DFT results

crystal, space group, observed, theory, enthalpy of formation [eV per atom]
POBr3, Pnma, formation enthalpy = -109.6 kcal/mol (298 K), r2SCAN+rVV10, -0.9
monoclinic RuCo5La12, C2/m, -, r2SCAN+rVV10, 0.0
monoclinic PuInPb2Br8, P2/m, -, r2SCAN+rVV10, -1.2
hexagonal AlZn2Pt, P6_3/mmc, -, r2SCAN, -0.6
tetragonal AlInCu2Ni2Zr2, P-4m2, -, r2SCAN, -0.4
monoclinic RbN2H6Br, C2/c, -, r2SCAN+rVV10, -0.7
monoclinic CrCoRbF6, C2/m, -, r2SCAN+U, -2.9
TiIr4Zn3, I4/mmm, -, r2SCAN, -0.5